First-principles data

When YAu in Pm-3m (lattice parameters set to MgY values) is calculated with DFT (PBEsol) (remark: without LO-TO splitting), the top zone-centre optical mode is 40 1/cm.